DFT results

HISS predicts that interstitial H near the interface of amorphous Al2O3 on amorphous InGa3Zn2O8 (6.4 Å into the amorphous InGa3Zn2O8 from interface 1, bonded to 1 O at charge +1, bonded to 2 Zn at charge -1) (remark: one site in one model; one charge is only metastable; the glass itself may hold the carrier; the same calculation in HSE06 missed its lab check) has a defect level (+1/-1) above EV of a-InGa3Zn2O8 of 4.10 eV. HISS gives vacant O site near the boundary between non-crystalline HfO2 and non-crystalline InGa3Zn2O8 (at a depth of 6.3 Å in amorphous InGa3Zn2O8 from interface 2, with 3 Ga and 1 Zn nearest neighbors) (remark: one site in one model; a metastable level in HSE06; the glass itself may hold the carrier; a nearby site is lower; a lower state of another sort isn't counted; a lower structure may be missing; the same calculation in HSE06 missed its lab check) a defect level (+2/+1) above EV of a-InGa3Zn2O8 of 3.50 eV.